r2SCAN run on Al2Si [P63/mmc] finished: RMS Fermi velocity vF,rms = 13.17 10⁵ m/s, intraband plasma frequency for a-axis polarisation = 10.10 eV, intraband plasma frequency for b-axis polarisation = 10.10 eV, unscreened plasma frequency along c = 10.30 eV
Boltzmann equation in r2SCAN run on RbB2PO6 [I-42d], temperature: 300 finished: mean phonon thermal conductivity at 300 K calculated with the r2SCAN functional = 2.25 W/m-K, smallest eigenvalue of the κL tensor at 300 K (r2SCAN-BTE) = 2.19 W/m-K, ratio of κL in the most conductive direction to that in the least conductive at 300 K (Boltzmann transport, r²SCAN) = 1.05, r2SCAN BTE mode-averaged phonon linewidth normalized by frequency at 300 K = 2.67 %, off-diagonal share of the lattice thermal conductivity at 300 K from r2SCAN Boltzmann transport = 47.37 %
HSE06 run on Mg2Eu3Sr3Si4O16 [P2/c] finished: theoretical E_gap = 2.99 eV
r2SCAN+rVV10 run on MoS4 [Cccm] finished: heat of formation = -0.33 eV per atom
r2SCAN run on IrCoTi6 [Pm-3] finished: magnetization M = 0.28 μ_B/atom
HSE06 run on ordered Ta1.25Nb0.75O3 [P321] finished: heat of formation = -2.29 eV per atom
rev-vdW-DF2 run on α-NF3 [Pnma] finished: volume per atom = 15.0 A^3/atom
r2SCAN+rVV10 run on ordered In0.5Al0.5S [I4/mcm] finished: magnetization M = 0.00 μ_B/atom
r2SCAN+U run on VMgO2 [P4/mmm], temperature: 300 (remark: without scattering by spins) finished: largest eigenvalue of κ_lat (r2SCAN+U, phonon BTE, T = 300 K) = 41.00 W/m-K, κl,avg (300 K, isotopically pure, BTE, r²SCAN+U) = 35.17 W/m-K, r2SCAN+U phonon thermal conductivity in the a direction at 300 K from Boltzmann transport theory = 41.00 W/m-K, b-axis κL at 300 K from the phonon BTE with r2SCAN+U = 41.00 W/m-K, c-axis lattice thermal conductivity at 300 K from the Boltzmann transport equation with r2SCAN+U = 21.43 W/m-K
r2SCAN+D4 run on Y2HPO2 [Cmcm] finished: volume per atom = 14.5 A^3/atom
r2SCAN run on TbScGeSiH2 [Amm2] (remark: 4f moments left out) finished: magnetization M = 0.00 μ_B/atom
r2SCANh run on ZnWO3F2 [C2/m] finished: theoretical E_gap = 4.86 eV
r2SCAN+rVV10 run on BNH2 [Pmma] finished: bulk modulus = 38 GPa
r2SCAN run on TlAu2Na [Pmma] finished: lowest principal value of ρe-ph at 300 K from the r2SCAN functional = 15.83 μΩ-cm, resistivity ratio of the least conductive to the most conductive direction at the r2SCAN level = 2.35, Ziman resistivity ρe-ph at T = 77 K (r²SCAN) = 5.92 μΩ-cm, phonon-limited (1/ρ)(dρ/dT) at T = 300 K from r2SCAN = 0.337 % per K, Drude mean free time of electrons at 300 K from the r2SCAN functional = 7.7 fs, ħω_p (r²SCAN) = 5.03 eV
PBEsol run on HfTe [P-6m2], (11-20) surface finished: E_vac − EF = 3.58 eV
r2SCAN run on La2SiO5 [P21/c], (10-1) surface finished: ionization potential = 6.00 eV
r2SCAN, with independent particles run on SnRuMn [Pnma] finished: thin-film extinction coefficient (k) at λ = 193 nm = 2.23, film n at 193 nm = 1.80, thickness giving an optical density (OD) of 3 at a wavelength of 193 nm = 48 nm
Boltzmann equation in r2SCAN+U run on Mn5Ca2Ba7O20 [C2], temperature: 300 finished: average frequency-normalised phonon broadening at 300 K from r2SCAN+U Boltzmann transport calculations = 5.27 %, off-diagonal share of the phonon thermal conductivity at 300 K in an r2SCAN+U BTE calculation = 45.85 %
r2SCAN+U run on Ta4Cu2O11 [C2/c], temperature: 300 finished: c-axis lattice thermal conductivity at 300 K from the Boltzmann transport equation with r2SCAN+U = 2.90 W/m-K
r2SCAN run on WPbO4-III [P21/c] finished: shear modulus G = 28 GPa, Young's modulus of elasticity = 71 GPa
r2SCAN run on TbNiC2 [Amm2], (102) surface, no spin finished: γ_surf = 1.66 J/m^2
perturbation theory (r2SCAN) run on LaNa6Sb3 [R-3m], temperature: 900, bands: hse06, carriers: electrons, doping: 19 finished: optical dielectric constant (AMSET input) = 9.5
r2SCAN run on γ-AgMgSb finished: heat of formation = -0.25 eV per atom
r2SCAN run on VSn2Pb4SbO13(001) surface [P21] finished: γ_surf = 0.95 J/m^2